DFT-PBEsol run on CuAl3 (Pm-3m) finished: unit-cell edge length a = 3.895 Å, mass density = 4.060 g/cm3, average nearest-neighbour interatomic distance = 2.754 Å
PET-OMAD-S+D3(BJ) (machine-learned potential) run on BAl2As2Sb (I-4m2) finished: Voigt–Reuss–Hill shear modulus = 37.03 GPa, polycrystalline Young's modulus (Hill) = 95.76 GPa, C11 = 111.3 GPa, C12 = 51.59 GPa, C13 = 58.67 GPa, C33 = 139.9 GPa
DFT-PBEsol run on hexagonal Na3Sb (P63/mmc), +2% biaxial strain in the (0001) plane finished: orientationally averaged effective hole mass (harmonic average) = 0.166 m0, strain-induced change in total energy = 2.745 meV/atom, average of the two in-plane principal stresses (tension taken as positive) = 1.069 GPa
DFT-PBEsol run on wurtzite ZnS (P63mc) finished: mass density = 4.199 g/cm3, average nearest-neighbour interatomic distance = 2.321 Å, unit-cell edge length a = 3.785 Å, lattice constant c = 6.213 Å, average nearest-neighbor distance at the 4-coordinate S site = 2.322 Å [measured: density 4.09 g/cm³ (wurtzite 2H, X-ray density), a = 3.822, c = 6.26 Å (wurtzite, 300 K)]